Computed values

B-Ta₂O₅ was studied in hybrid DFT (HSE06), where its minimum first-shell coordination distance d_min of Ta equals 1.835 Å and its longest center-to-vertex distance in the Ta coordination polyhedron equals 2.146 Å.
Within DFT (PBEsol), URuGa₅ in No. 123 (+3.6% shear deformation between [110] and [001]) (remark: not the ground state) is found to have a total magnetic moment per atom of 0.22 Bohr magnetons per atom.